Relaxed structures from a DFT study of Nb on Si's site at the Si core of the Frank partial of vacancy type in SiC (P63mc)

They can include metastable forms and reference structures, such as a clean host or a free molecule. Learned potentials proposed many of the starting structures, and made any amorphous part.

The defect in the dipole's cell (C360NbSi359, net moment 1 μB), relaxed in r2SCAN:
720
Lattice="15.9459 -19.0004 0.0069 16.0182 19.0004 0.1043 0 0 12.3107" pbc="T T T"
Si 19.471 -8.436 0.05
C 21.249 -9.002 0.053
Si 24.789 -8.062 0.065
C 14.196 -6.484 0.05
C 19.477 -6.549 0.073
Si 15.982 -5.928 0.069
Si 21.231 -5.87 0.077
C 16.031 -4.058 0.106
C 21.245 -4.003 0.098
C 10.711 -3.705 0.068
Si 17.794 -3.438 0.112
Si 12.55 -3.335 0.105
C 8.99 2.861 0.12
Si 21.25 3.993 0.147
C 10.689 5.598 0.117
Si 7.116 5.741 0.067
C 16.012 5.925 0.124
C 21.276 5.854 0.106
Si 12.458 6.366 0.12
Si 17.772 6.568 0.116
C 7.124 7.647 0.066
C 12.468 8.243 0.098
C 17.771 8.46 0.091
Si 10.658 8.669 0.088
Si 15.994 9.07 0.091
C 10.659 10.548 0.067
C 17.877 -1.565 0.152
C 12.694 -1.51 0.188
Si 10.983 -0.871 0.237
Si 16.136 -0.936 0.163
Si 21.365 -0.915 0.154
C 16.129 0.929 0.195
Si 14.393 1.548 0.209
Si 19.543 1.55 0.225
C 14.297 3.406 0.164
C 19.495 3.421 0.157
Si 10.735 3.74 0.155
Si 16.035 4.053 0.154
C 11.045 0.916 0.295
C 21.28 0.915 0.308
Si 9.225 1.022 0.399
Si 6.356 0.232 1.222
C 4.493 -0.356 1.343
C 25.256 0.47 1.341
C 7.999 -3.314 1.405
C 2.632 -2.901 1.443
Si 4.46 -2.305 1.416
Si 0.788 0.327 1.419
C 16.782 -16.748 1.465
C 18.617 -14.199 1.519
C 13.234 -14.018 1.498
Si 15.033 -13.476 1.511
Si 20.405 -13.52 1.548
C 15.042 -11.561 1.542
C 9.729 -11.086 1.517
Si 13.286 -10.813 1.535
C 7.945 -8.38 1.5
Si 11.514 -8.14 1.538
C 6.166 -5.671 1.475
Si 7.971 -5.22 1.461
Si 24.239 -1.108 1.541
C 30.884 -0.302 1.526
Si 27.18 0.624 1.475
C 6.348 2.284 1.479
Si 2.664 2.879 1.467
C 20.399 -11.59 1.575
Si 18.607 -10.995 1.562
C 18.597 -9.096 1.582
C 13.266 -8.923 1.554
C 23.919 -8.76 1.605
Si 16.829 -8.454 1.578
Si 22.114 -8.314 1.598
C 16.843 -6.566 1.605
C 22.108 -6.446 1.614
C 11.52 -6.26 1.556
Si 18.608 -5.937 1.616
Si 13.34 -5.828 1.592
Si 23.853 -5.723 1.606
C 18.644 -4.065 1.645
C 13.399 -3.98 1.639
C 23.806 -3.904 1.615
Si 20.393 -3.407 1.646
Si 9.818 -3.009 1.61
Si 25.465 -3.021 1.611
C 29.168 -3.015 1.621
C 27.357 2.578 1.571
Si 29.188 3.053 1.574
Si 8.038 3.304 1.633
Si 23.877 3.808 1.576
C 8.028 5.213 1.619
C 23.932 5.654 1.587
Si 25.751 6.019 1.6
Si 9.776 6.089 1.648
Si 20.415 6.51 1.643
C 9.795 7.972 1.63
Si 7.979 8.364 1.608
C 15.125 8.414 1.635
C 20.418 8.392 1.621
Si 23.993 8.731 1.607
Si 13.33 8.929 1.632
Si 18.656 9.076 1.625
C 13.322 10.826 1.61
C 18.643 10.975 1.606
Si 11.51 11.277 1.606
Si 22.202 11.42 1.601
Si 16.859 11.627 1.604
C 11.495 13.185 1.593
C 16.843 13.551 1.583
Si 13.225 14.04 1.59
Si 18.64 14.173 1.575
Si 14.994 16.748 1.556
Si 15.184 -3.417 1.651
C 15.281 -1.554 1.7
C 20.494 -1.546 1.686
Si 13.553 -0.916 1.725
Si 18.735 -0.938 1.696
Si 16.962 1.56 1.733
C 11.682 3.317 1.706
C 16.898 3.436 1.697
C 22.093 3.362 1.69
Si 13.412 3.985 1.698
Si 18.643 4.054 1.692
C 13.373 5.835 1.664
C 18.642 5.93 1.658
Si 15.127 6.53 1.659
C 9.952 -1.179 1.805
C 13.571 0.925 1.758
C 18.699 0.927 1.753
Si 11.831 1.503 1.809
Si 22.168 1.517 1.886
C 8.766 -0.069 2.046
C 7.283 -0.558 2.61
Si 24.473 1.281 2.832
Si 7.182 -2.508 2.899
C 1.717 -0.324 2.95
Si 3.565 0.306 2.914
C 14.037 -16.685 2.998
Si 15.871 -16.094 3.01
C 15.912 -14.168 3.045
Si 12.38 -13.284 3.043
Si 8.847 -7.843 3.039
C 8.834 -5.944 3.017
Si 5.314 -4.945 3.006
C 5.348 -3.001 2.966
C 28.056 -0.259 3.019
C 3.585 2.238 2.998
Si 5.403 2.907 3.026
Si 17.712 -13.554 3.061
C 17.716 -11.635 3.093
C 12.383 -11.373 3.069
Si 15.942 -10.965 3.087
Si 21.262 -10.889 3.123
Si 10.636 -10.559 3.059
C 15.935 -9.07 3.109
C 21.249 -9.001 3.132
C 10.6 -8.669 3.07
Si 14.178 -8.361 3.101
Si 19.471 -8.436 3.128
Si 24.796 -8.052 3.143
C 14.196 -6.484 3.128
C 24.796 -6.181 3.141
Si 15.982 -5.928 3.147
Si 10.662 -5.567 3.095
Si 26.521 -5.29 3.137
C 10.711 -3.705 3.145
C 26.488 -3.361 3.135
Si 22.974 -3.32 3.148
Si 28.151 -2.352 3.104
C 23.157 -1.423 3.113
Si 29.956 0.359 3.064
C 24.697 3.101 3.093
Si 26.538 3.353 3.115
C 5.381 4.869 3.08
C 26.597 5.268 3.137
Si 7.116 5.741 3.145
Si 23.073 6.336 3.138
C 7.124 7.647 3.144
C 23.076 8.21 3.144
C 10.661 10.549 3.147
C 21.304 10.85 3.143
C 15.979 10.971 3.148
Si 14.179 11.533 3.149
Si 19.539 11.587 3.141
C 14.155 13.463 3.133
C 19.53 13.507 3.119
Si 15.931 14.179 3.119
C 15.917 16.114 3.1
Si 17.735 16.75 3.085
C 19.477 -6.549 3.152
Si 21.23 -5.869 3.157
C 16.03 -4.058 3.184
C 21.24 -4.003 3.181
Si 17.794 -3.438 3.191
Si 12.55 -3.335 3.182
C 17.876 -1.565 3.23
Si 16.136 -0.936 3.241
Si 21.361 -0.914 3.231
C 8.99 2.861 3.198
C 14.297 3.406 3.242
C 19.494 3.421 3.235
Si 10.735 3.74 3.233
Si 21.249 3.992 3.225
Si 16.035 4.053 3.232
C 10.689 5.598 3.195
C 16.012 5.926 3.202
C 21.276 5.854 3.184
Si 12.458 6.367 3.198
Si 17.772 6.568 3.194
C 12.468 8.244 3.176
C 17.771 8.46 3.169
Si 10.658 8.67 3.167
Si 21.321 8.959 3.155
Si 15.994 9.07 3.169
C 12.694 -1.51 3.266
Si 10.983 -0.871 3.314
C 16.129 0.929 3.273
Si 14.393 1.548 3.287
Si 19.541 1.551 3.302
C 11.045 0.916 3.373
C 21.277 0.916 3.384
Si 9.225 1.022 3.476
Si 6.355 0.232 4.3
C 4.492 -0.356 4.42
C 25.256 0.462 4.42
C 16.779 -16.752 4.543
Si 7.971 -5.22 4.538
C 8 -3.314 4.483
C 2.632 -2.901 4.521
Si 4.46 -2.305 4.494
Si 0.786 0.325 4.498
Si 27.181 0.535 4.548
Si 2.662 2.878 4.545
C 18.615 -14.2 4.596
C 13.23 -14.031 4.575
Si 15.03 -13.484 4.589
Si 20.404 -13.52 4.625
C 15.04 -11.566 4.619
C 9.728 -11.087 4.595
Si 18.606 -10.997 4.64
Si 13.285 -10.815 4.613
C 13.266 -8.924 4.632
C 7.945 -8.38 4.577
Si 11.514 -8.14 4.615
C 11.52 -6.26 4.634
C 6.166 -5.671 4.553
C 29.109 -2.941 4.647
Si 24.23 -1.107 4.617
C 30.889 -0.306 4.608
C 6.348 2.284 4.556
C 27.362 2.53 4.634
Si 29.184 3.032 4.648
Si 14.973 16.753 4.629
C 20.399 -11.591 4.653
C 18.596 -9.097 4.66
C 23.922 -8.755 4.681
Si 16.829 -8.455 4.656
Si 22.116 -8.311 4.675
C 16.842 -6.566 4.683
C 22.115 -6.442 4.691
Si 18.608 -5.937 4.694
Si 13.34 -5.828 4.669
Si 23.863 -5.717 4.681
C 18.642 -4.064 4.725
C 13.399 -3.98 4.717
C 23.839 -3.896 4.68
Si 15.183 -3.417 4.729
Si 20.391 -3.406 4.726
Si 9.818 -3.009 4.687
Si 25.494 -2.987 4.675
Si 8.038 3.304 4.71
Si 23.876 3.806 4.653
C 8.028 5.213 4.697
C 23.931 5.653 4.665
C 13.373 5.835 4.742
C 18.642 5.93 4.736
Si 25.751 6.017 4.678
Si 9.776 6.089 4.726
Si 15.127 6.53 4.737
Si 20.415 6.51 4.72
C 9.795 7.972 4.708
Si 7.98 8.367 4.685
C 15.124 8.416 4.713
C 20.418 8.393 4.698
Si 23.993 8.731 4.685
Si 13.329 8.93 4.711
Si 18.656 9.076 4.703
C 13.319 10.827 4.689
C 18.643 10.975 4.684
Si 11.51 11.285 4.682
Si 22.202 11.419 4.679
Si 16.859 11.628 4.682
C 11.496 13.2 4.671
C 16.844 13.552 4.661
Si 13.218 14.072 4.659
Si 18.641 14.173 4.653
C 15.281 -1.553 4.777
C 20.493 -1.545 4.765
Si 13.553 -0.916 4.803
Si 18.734 -0.937 4.774
C 13.571 0.925 4.836
C 18.699 0.927 4.832
Si 16.962 1.56 4.811
C 11.682 3.317 4.784
C 16.898 3.436 4.775
C 22.092 3.362 4.768
Si 13.412 3.985 4.776
Si 18.643 4.054 4.769
C 9.952 -1.179 4.882
Si 11.831 1.503 4.887
Si 22.168 1.516 4.961
C 8.766 -0.069 5.123
C 7.283 -0.558 5.688
Si 24.478 1.278 5.907
C 5.349 -3.001 6.043
Si 7.183 -2.508 5.976
C 1.716 -0.324 6.028
Si 3.565 0.306 5.992
C 14.038 -16.688 6.078
Si 15.871 -16.096 6.088
C 15.911 -14.17 6.123
Si 17.711 -13.555 6.139
Si 12.379 -13.29 6.119
C 12.382 -11.376 6.147
Si 10.636 -10.558 6.136
C 10.601 -8.669 6.147
Si 8.847 -7.842 6.116
C 8.833 -5.944 6.095
Si 5.314 -4.945 6.083
C 28.056 -0.268 6.111
Si 29.958 0.357 6.146
C 3.584 2.237 6.075
Si 5.403 2.907 6.103
C 17.715 -11.636 6.171
Si 15.941 -10.966 6.164
Si 21.262 -10.889 6.2
C 15.934 -9.071 6.186
C 21.25 -9 6.209
Si 14.178 -8.361 6.178
Si 19.472 -8.436 6.205
Si 24.797 -8.049 6.22
C 14.196 -6.484 6.206
C 19.479 -6.548 6.229
C 24.799 -6.177 6.219
Si 15.981 -5.928 6.225
Si 21.234 -5.868 6.232
Si 10.662 -5.567 6.172
Si 26.522 -5.279 6.215
C 10.711 -3.705 6.223
Si 22.989 -3.32 6.218
C 26.492 -3.347 6.21
Si 28.154 -2.337 6.177
C 23.159 -1.424 6.191
C 24.697 3.098 6.169
Si 26.541 3.333 6.184
C 5.381 4.869 6.157
C 26.598 5.257 6.209
Si 7.116 5.742 6.222
Si 23.072 6.336 6.215
C 7.124 7.649 6.221
C 23.075 8.21 6.222
C 17.769 8.461 6.246
Si 10.658 8.672 6.243
Si 21.321 8.96 6.233
Si 15.992 9.073 6.247
C 10.661 10.553 6.223
C 21.305 10.85 6.22
C 15.975 10.976 6.225
Si 14.174 11.543 6.221
Si 19.539 11.587 6.218
C 14.148 13.487 6.202
C 19.531 13.507 6.196
Si 15.929 14.184 6.195
C 15.903 16.115 6.171
Si 17.729 16.75 6.159
C 16.029 -4.058 6.262
C 21.25 -4.002 6.253
Si 17.792 -3.437 6.268
Si 12.55 -3.335 6.26
C 17.876 -1.565 6.308
C 12.694 -1.51 6.343
Si 16.136 -0.936 6.319
Si 21.362 -0.914 6.309
C 8.99 2.861 6.275
C 14.297 3.406 6.319
C 19.494 3.421 6.313
Si 10.735 3.74 6.311
Si 21.248 3.993 6.302
Si 16.035 4.053 6.31
C 10.689 5.598 6.273
C 16.012 5.926 6.28
C 21.275 5.854 6.261
Si 12.458 6.367 6.276
Si 17.771 6.569 6.271
C 12.467 8.244 6.253
Si 10.983 -0.871 6.392
C 16.129 0.929 6.351
Si 14.393 1.548 6.365
Si 19.543 1.551 6.38
C 11.046 0.916 6.451
C 21.28 0.916 6.462
Si 9.225 1.022 6.554
Si 6.356 0.232 7.377
C 4.493 -0.356 7.497
C 25.257 0.463 7.499
C 16.78 -16.751 7.621
C 6.166 -5.671 7.63
Si 7.971 -5.219 7.616
C 8 -3.314 7.561
C 2.634 -2.901 7.594
Si 4.461 -2.305 7.569
Si 0.788 0.325 7.577
Si 27.183 0.538 7.629
C 6.349 2.284 7.634
Si 2.663 2.878 7.622
C 18.616 -14.2 7.674
C 13.231 -14.03 7.653
Si 15.03 -13.483 7.666
Si 20.404 -13.52 7.702
C 15.04 -11.565 7.697
C 20.399 -11.591 7.729
C 9.728 -11.086 7.67
Si 18.606 -10.996 7.717
Si 13.285 -10.814 7.689
C 18.596 -9.097 7.737
C 13.266 -8.924 7.709
Si 16.829 -8.455 7.732
C 7.945 -8.38 7.655
Si 11.514 -8.14 7.693
C 11.52 -6.259 7.711
Si 13.34 -5.828 7.747
C 29.111 -2.936 7.718
Si 24.233 -1.105 7.697
C 30.891 -0.304 7.689
C 27.362 2.533 7.711
Si 29.184 3.033 7.726
Si 23.875 3.808 7.728
C 23.931 5.655 7.74
Si 25.75 6.019 7.75
C 11.497 13.202 7.746
C 16.844 13.552 7.736
Si 13.218 14.077 7.738
Si 18.641 14.174 7.729
Si 14.976 16.755 7.707
C 23.922 -8.754 7.757
Si 22.116 -8.31 7.753
C 16.843 -6.566 7.76
C 22.116 -6.442 7.768
Si 18.608 -5.937 7.77
Si 23.864 -5.717 7.759
C 18.643 -4.064 7.799
C 13.399 -3.98 7.795
C 23.842 -3.896 7.756
Si 15.183 -3.417 7.807
Si 20.393 -3.405 7.799
Si 9.818 -3.009 7.765
Si 25.496 -2.986 7.753
C 20.495 -1.544 7.842
Si 8.039 3.304 7.787
C 22.092 3.363 7.845
Si 18.643 4.054 7.847
C 8.028 5.213 7.774
C 13.373 5.835 7.819
C 18.642 5.93 7.814
Si 9.776 6.09 7.803
Si 15.127 6.531 7.814
Si 20.415 6.51 7.798
C 9.795 7.973 7.784
Si 7.98 8.367 7.762
C 15.124 8.416 7.79
C 20.418 8.393 7.776
Si 23.992 8.732 7.761
Si 13.329 8.931 7.787
Si 18.656 9.076 7.78
C 13.319 10.829 7.763
C 18.643 10.975 7.761
Si 11.511 11.286 7.758
Si 22.202 11.42 7.756
Si 16.859 11.629 7.758
C 15.28 -1.553 7.855
Si 13.553 -0.916 7.881
Si 18.735 -0.937 7.852
C 13.571 0.925 7.913
C 18.7 0.927 7.909
Si 16.962 1.56 7.889
C 11.682 3.317 7.862
C 16.898 3.436 7.852
Si 13.413 3.985 7.853
C 9.952 -1.179 7.96
Si 11.831 1.503 7.964
Si 22.17 1.518 8.039
C 8.766 -0.069 8.201
C 7.283 -0.557 8.765
Si 24.478 1.284 8.982
C 5.348 -3.001 9.12
Si 7.182 -2.507 9.054
C 1.719 -0.322 9.106
Si 3.567 0.307 9.07
C 14.038 -16.683 9.157
Si 15.872 -16.093 9.166
C 15.912 -14.167 9.2
Si 17.712 -13.554 9.216
Si 12.38 -13.282 9.194
C 17.716 -11.635 9.248
C 12.383 -11.371 9.224
Si 15.942 -10.964 9.241
Si 10.636 -10.558 9.213
C 10.6 -8.669 9.225
Si 8.847 -7.842 9.194
C 8.833 -5.944 9.173
Si 10.662 -5.567 9.25
Si 5.314 -4.945 9.161
C 28.056 -0.252 9.198
Si 29.958 0.362 9.225
C 3.586 2.238 9.152
Si 5.404 2.907 9.181
C 24.697 3.105 9.244
C 5.382 4.869 9.234
C 15.924 16.116 9.24
Si 17.739 16.751 9.233
Si 21.262 -10.889 9.277
C 15.935 -9.07 9.263
C 21.249 -9.001 9.285
Si 14.178 -8.361 9.255
Si 19.471 -8.436 9.282
Si 24.796 -8.051 9.298
C 14.196 -6.484 9.283
C 19.478 -6.548 9.305
C 24.797 -6.179 9.297
Si 15.982 -5.928 9.302
Si 21.232 -5.869 9.309
Si 26.522 -5.287 9.294
C 16.031 -4.058 9.339
C 21.245 -4.002 9.327
C 10.711 -3.705 9.301
Si 17.794 -3.438 9.345
C 26.493 -3.358 9.289
Si 12.55 -3.335 9.338
Si 22.98 -3.32 9.289
Si 28.153 -2.345 9.253
C 23.162 -1.423 9.269
Si 26.538 3.36 9.251
C 26.597 5.273 9.281
C 10.689 5.598 9.35
Si 7.116 5.741 9.299
C 21.276 5.854 9.339
Si 23.073 6.336 9.292
Si 17.772 6.569 9.349
C 7.124 7.647 9.297
C 12.467 8.244 9.33
C 23.076 8.211 9.299
C 17.77 8.46 9.324
Si 10.658 8.67 9.32
Si 21.321 8.96 9.31
Si 15.993 9.071 9.324
C 10.661 10.551 9.298
C 21.304 10.85 9.298
C 15.978 10.973 9.302
Si 14.178 11.537 9.295
Si 19.539 11.587 9.296
C 14.154 13.472 9.272
C 19.53 13.507 9.273
Si 15.932 14.182 9.271
C 17.877 -1.565 9.386
C 12.694 -1.51 9.421
Si 16.136 -0.936 9.396
Si 21.364 -0.914 9.388
C 16.129 0.929 9.428
Si 14.393 1.548 9.442
C 8.99 2.861 9.353
C 14.297 3.406 9.397
C 19.495 3.421 9.39
Si 10.735 3.74 9.388
Si 21.249 3.993 9.38
Si 16.035 4.053 9.387
C 16.012 5.926 9.357
Si 12.458 6.367 9.353
Si 10.983 -0.871 9.47
C 11.045 0.916 9.528
C 21.282 0.917 9.54
Si 19.544 1.551 9.458
Si 9.225 1.022 9.632
Si 6.356 0.232 10.455
C 7.999 -3.314 10.638
Si 4.46 -2.304 10.648
C 4.493 -0.356 10.575
C 25.256 0.476 10.574
C 16.783 -16.747 10.699
C 13.234 -14.016 10.729
Si 15.034 -13.475 10.743
C 9.729 -11.085 10.748
C 7.945 -8.38 10.733
C 6.165 -5.671 10.708
Si 7.971 -5.219 10.694
C 29.18 -2.99 10.744
C 2.633 -2.901 10.674
Si 0.79 0.328 10.654
Si 27.18 0.63 10.69
C 6.349 2.284 10.711
Si 2.665 2.88 10.7
C 18.617 -14.198 10.751
Si 20.406 -13.519 10.78
C 15.042 -11.56 10.774
C 20.4 -11.59 10.807
Si 18.607 -10.995 10.794
Si 13.286 -10.812 10.767
C 18.597 -9.096 10.814
C 13.266 -8.922 10.787
C 23.919 -8.76 10.833
Si 16.829 -8.454 10.81
Si 22.114 -8.313 10.83
Si 11.514 -8.14 10.77
C 16.843 -6.566 10.837
C 22.11 -6.445 10.844
C 11.52 -6.259 10.789
Si 18.608 -5.937 10.848
Si 13.34 -5.828 10.825
Si 23.856 -5.722 10.835
C 23.816 -3.901 10.826
Si 9.818 -3.009 10.843
Si 25.48 -3.017 10.827
Si 24.243 -1.107 10.774
C 30.891 -0.299 10.769
C 27.357 2.586 10.77
Si 29.188 3.056 10.799
Si 23.877 3.809 10.806
C 23.932 5.655 10.819
Si 25.751 6.02 10.829
Si 7.979 8.364 10.838
Si 23.993 8.732 10.84
C 13.321 10.827 10.84
C 18.643 10.975 10.839
Si 11.511 11.279 10.835
Si 22.202 11.42 10.834
Si 16.859 11.628 10.836
C 11.495 13.19 10.825
C 16.844 13.551 10.814
Si 13.222 14.053 10.81
Si 18.641 14.173 10.807
Si 15.004 16.751 10.777
C 18.644 -4.064 10.877
C 13.399 -3.98 10.872
Si 15.183 -3.417 10.884
Si 20.394 -3.406 10.877
C 15.281 -1.554 10.933
C 20.495 -1.545 10.92
Si 18.736 -0.938 10.929
Si 8.039 3.304 10.865
C 11.682 3.317 10.939
C 16.899 3.436 10.93
C 22.093 3.363 10.923
Si 13.413 3.985 10.931
Si 18.644 4.054 10.925
C 8.028 5.213 10.851
C 13.373 5.835 10.897
C 18.643 5.93 10.891
Si 9.776 6.089 10.88
Si 15.127 6.53 10.892
Si 20.415 6.51 10.876
C 9.795 7.972 10.862
C 15.125 8.415 10.868
C 20.418 8.393 10.854
Si 13.33 8.93 10.865
Si 18.656 9.076 10.858
C 9.952 -1.179 11.038
Si 13.553 -0.916 10.958
C 13.571 0.925 10.991
C 18.7 0.927 10.986
Si 11.831 1.503 11.042
Si 16.963 1.56 10.967
Si 22.169 1.518 11.119
C 8.766 -0.069 11.279
C 7.283 -0.558 11.843
Si 7.182 -2.508 12.132
Si 3.567 0.307 12.148
Si 24.474 1.285 12.063
C 14.055 -16.647 12.232
Si 15.881 -16.077 12.243
Si 5.313 -4.945 12.239
C 5.347 -3.001 12.199
C 1.719 -0.323 12.183
C 3.586 2.238 12.23
C 15.918 -14.157 12.278
Si 17.716 -13.549 12.294
Si 12.382 -13.28 12.274
C 17.718 -11.632 12.326
C 12.383 -11.37 12.302
Si 15.943 -10.963 12.319
Si 10.636 -10.558 12.291
C 15.935 -9.069 12.342
C 10.6 -8.669 12.303
Si 14.178 -8.36 12.334
Si 8.847 -7.842 12.272
C 8.833 -5.944 12.251
Si 10.662 -5.567 12.328
Nb 28.101 -2.188 12.34
C 23.163 -1.424 12.345
C 28.055 -0.014 12.252
Si 29.966 0.418 12.298
Si 5.404 2.907 12.259
C 24.698 3.105 12.324
Si 26.539 3.36 12.337
C 5.382 4.869 12.312
C 15.917 16.112 12.328
Si 17.736 16.75 12.316
Si 21.262 -10.889 12.355
C 24.78 -6.198 12.376
Si 26.495 -5.323 12.372
C 26.377 -3.458 12.381
Si 22.982 -3.321 12.373
C 26.599 5.272 12.365
Si 23.074 6.336 12.37
C 23.076 8.21 12.377
Si 21.321 8.96 12.388
C 21.304 10.85 12.375
C 15.978 10.972 12.38
Si 14.178 11.535 12.375
Si 19.539 11.587 12.374
C 14.153 13.472 12.356
C 19.529 13.507 12.351
Si 15.931 14.179 12.35
